Within DFT (PBEsol), Ga2O3 (gallium oxide) in C2/m, #12 (β-gallia-type structure, axes b < c < a, β = 104°, in shear on (100) along [00-1], other stresses relaxed) is found to have a true shear stress at a shear strain of 1.4% of 1.04 GPa, a true shear stress at a shear strain of 3.5% of 2.61 GPa, a true shear stress at a shear strain of 7% of 5.22 GPa, a true shear stress at a shear strain of 10.5% of 7.78 GPa, a true shear stress at a shear strain of 14% of 10.2 GPa and a true shear stress at a shear strain of 17.5% of 12.5 GPa. Within RPBE, RuAl (ruthenium aluminide) in Pm-3m, #221 (in shear on (123) along [-1-11], other stresses relaxed) is found to have a true shear stress at a shear strain of 1.4% of 1.24 GPa, a true shear stress at a shear strain of 3.5% of 3.06 GPa, a true shear stress at a shear strain of 7% of 5.99 GPa, a true shear stress at a shear strain of 10.5% of 8.72 GPa, a true shear stress at a shear strain of 14% of 11.1 GPa and a true shear stress at a shear strain of 17.5% of 13.1 GPa.